Calculated properties

With r2SCAN meta-GGA, we obtain for the (121) surface of Hf₂AlLiN₄ (Pc) (remark: may be polar) a surface energy σ of 1.85 J/m2.
Calculations on the (11-20) surface of hexagonal close-packed Zr with r2SCAN meta-GGA yield a surface energy σ of 1.76 J/m2. When Zr (α (hcp), P63/mmc) is measured, the mean surface energy is 1.9 J/m².
Calculations on the (11-22) surface of MgAu2Ga (P63/mmc) with r2SCAN meta-GGA yield a surface energy σ of 1.03 J/m2.
Calculations on the (100) surface of Os₂W₁₂Nb₂Ta₂Hf (C2/m) with r2SCAN meta-GGA yield a surface energy σ of 3.14 J/m2.
Calculations on the (131) surface of NiVB₃ (Cmcm) with r2SCAN meta-GGA yield a surface energy σ of 2.06 J/m2.
With r2SCAN meta-GGA, we obtain for the (311) surface of ZrRuB (Pmma) a surface energy σ of 2.60 J/m2.
Calculations on the (11-22) surface of Sm₂Pr₃Ge₃ (P6₃/mcm) with DFT (PBEsol) yield a surface energy σ of 1.05 J/m2.
Calculations on the (001) surface of Ga₂CuLiS₄ (I-42m) with r2SCAN meta-GGA yield a surface energy σ of 0.54 J/m2.
With r²SCAN+U, we obtain for the (10-11) surface of 2H-CoCuO₂ (ISPIN = 1) a surface energy σ of 1.81 J/m2.
With r2SCAN meta-GGA, we obtain for the (110) surface of ZnGeN2 (I-42d) a surface energy σ of 1.94 J/m2.
Calculations on the (110) surface of GaHg₂Cu (I4/mcm) with r2SCAN meta-GGA yield a surface energy σ of 0.52 J/m2.
Calculations on the (101) surface of Ca2ScAlO5 (Pnma) with r2SCAN meta-GGA yield a surface energy σ of 1.38 J/m2.
With r²SCAN+rVV10, we obtain for the (01-18) surface of Bi2TeS2 (R3m) a surface energy σ of 0.41 J/m2.
With r²SCAN+rVV10, we obtain for the (001) surface of CeTh3C4 (P4/mmm) a surface energy σ of 1.05 J/m2.
Calculations on the (100) surface of Rh₅MnY₂B₂ (P4/mbm) with r2SCAN meta-GGA yield a surface energy σ of 2.10 J/m2.
With r2SCAN meta-GGA, we obtain for the (001) surface of cupromolybdite (Mo₂Cu₃O₉) a surface energy σ of 0.38 J/m2.